Computed values

compound	symmetry	case	functional	remark	result
Ru2Rh3Pt2	C2/m	-	r2SCAN meta-GGA	-	K_0 295 GPa
Ru4CoNi2	Fmm2	-	BEEF-vdW	-	magnetization M 0.14 μB/atom
ordered GeS0.5Te0.5	P2_1/m	(0 1 0) face, 10.0 Å film	rSCAN	doubtful: it includes the strain energy of another functional's geometry	specific surface energy 0.23 J m-2
fcc Pd	-	(1 1 1) face, 4.5 Å film	DFT (PBEsol)	-	mean density of states in a window of roughly ±0.2 eV centred on E_F 2.409 states/eV per atom
InGaAl4Sb6	Pm	point defect Ga_Sb[0] (site 4 of 6), 48-atom cell, from the pure elements	r2SCAN meta-GGA	doubtful	energy of formation 2.14 eV
MnFe2Ni	P-6m2	point defect Fe_Ni[0], 36-atom cell, from the pure elements	N12	doubtful: it includes the strain energy of another functional's geometry	energy of formation 0.21 eV
Al2SiSe	I-42d	(1 1 0) face, 4.0 Å film	DFT-LDA	doubtful: it includes the strain energy of another functional's geometry	specific surface energy 0.68 J m-2
Nb6WMo5	Immm	(0 0 1) face, 13.6 Å film	DFT (PBEsol)	-	vacuum work function 4.59 eV
Y2Pt3ZnGa4	P-4m2	point defect V_Ga[0] (site 3 of 3), 30-atom cell, from the pure elements	BEEF-vdW	doubtful: it includes the strain energy of another functional's geometry	energy of formation 0.76 eV
RuPt2Ni2Al5	P4mm	(1 1 0) face, 4.2 Å film	HSEsol+SOC	-	vacuum work function 4.99 eV
AgSb2Te4	R-3m	two-dimensional crystal, 1 layer	PBEsol+D3(BJ)	-	calculated electronic band gap 0.00 eV
AgCd2GaO4	I-42m	(1 0 0) face, 12.8 Å film	HSE06 hybrid DFT	-	ionization potential (IP) 7.53 eV
Bi2O2S	Pnnm	(0 0 1) face, 9.5 Å film	HISS	-	calculated electronic band gap 1.58 eV
CaMgPd2Si2	P-3m1	Zn substituting for Pd, 1 in 18	MACE-MPA-0 (machine-learned potential)	-	substitutional energy 1.06 eV
Pd3Au2In2Sn	R3m	-	PET-OMAD-S (machine-learned potential)	-	single-crystal elastic constant C11 138.9 GPa; single-crystal elastic constant C12 138.9 GPa; single-crystal elastic constant C13 89.30 GPa; single-crystal elastic constant C33 84.47 GPa; single-crystal elastic constant C44 11.38 GPa
FeCoSi	P-3m1	-	CHGNet 0.3.0 (machine-learned potential)	-	ΔH_mix relative to Fe2Si (P-3m1) and Co2Si (P-3m1) -28.34 meV per atom
FeCo4Pt	-	(10-10) surface slab, about 10 Å thick, with Ni for the outermost Co	DFT (PBEsol)	-	magnetization M 1.42 μB/atom
ordered MgZnSi0.5Ge0.5O4	Cm	-	DFT (PBEsol)	-	ΔH_mix relative to MgZnSiO4 (Cm) and MgZnGeO4 (Cm) -0.081 meV per atom
BaSrCrNbO6	F-43m	-	HSE06 hybrid DFT	not the ground state	volume per atom 12.6 Å³/atom
LiCdPSe4	I-4	(1 0 0) face, 9.3 Å film	r2SCAN meta-GGA	-	specific surface energy 0.25 J m-2
tetragonal rutile SnO2	-	point defect Au_Sn, 1 in 8	SCAN+rVV10	doubtful	total spin moment m_s of the cell 0.500 μ_B; maximum atom-resolved spin moment 0.215 μ_B
BaSrMg4	F-43m	neutral Mg vacancy, 24-atom cell, from the pure elements	DFT (PBEsol)	-	energy of formation 1.00 eV
KC	I4_1/acd	point defect B_C, 1 in 16	WC	-	total spin moment m_s of the cell 1 μ_B; maximum atom-resolved spin moment 0.551 μ_B
IrCo8	I4/mmm	-	BEEF-vdW	doubtful: it includes the strain energy of another functional's geometry	ΔH_f 0.06 eV per atom
Sr2RuGa6	P-3	-	r2SCAN meta-GGA	-	unit cell dimension a 6.017 Å; cell parameter along the c axis 5.840 Å
Hf2WSi2	P4/mbm	(1 0 0) face, 9.9 Å film	HSE06 hybrid DFT	doubtful: it includes the strain energy of another functional's geometry	specific surface energy 2.86 J m-2
Ba5SrO6	C2/m	-	SevenNet-0 (machine-learned potential)	-	Hill shear modulus 32.07 GPa; Hill Young's modulus E_H 83.02 GPa; Hill-averaged Poisson ratio 0.294; longitudinal acoustic velocity (polycrystalline average) 4.412 km s⁻¹; polycrystalline transverse sound velocity 2.383 km s⁻¹; Debye temperature derived from elastic moduli 285.6 K
RuCo2Ni2	C2/m	(100) surface, 7.2 Å film	HSE06 hybrid DFT	-	calculated electronic band gap 0.00 eV
Zn2CrAl3O8	R-3m	neutral Al-on-Zn antisite, 28-atom cell	r2SCAN meta-GGA	-	average outward displacement of the defect's nearest neighbors -0.136 Å; largest atomic shift in the host crystal 0.190 Å
ordered InTe0.4Se0.2S0.4	C2/m	point defect Se_Te[0], 30-atom cell	HSE06 hybrid DFT	-	mean density of states in a window of roughly ±0.4 eV centred on E_F 0.315 states/eV per atom
NbWCrN3	Cm	point defect Al_Cr, 1 in 4	DFT (PBEsol)	-	mean density of states in a window of roughly ±0.4 eV centred on E_F 0.391 states/eV per atom; spin polarization P close to the Fermi level -4.41 %; total spin moment m_s of the cell 2.252 μ_B; maximum atom-resolved spin moment 2.188 μ_B
Fe2Ir	Cmcm	-	DFT (PBEsol)	not the ground state; doubtful	volume per atom 11.5 Å³/atom